Simulation summary

[VASP (PBE, full mesh)] Te in a 1.9 µm thick Si layer doped to 2 × 10¹⁴ cm⁻³: first level above the valence band edge = 0.518 eV, depth of the last level below the conduction band edge = 0.352 eV, log10 of the current density in the dark = -16.7 A/cm²